With r2SCAN meta-GGA, we obtain for rhombohedral InMoO12P3 (R-3) a shear modulus of 37 GPa and a Young's modulus of 89 GPa.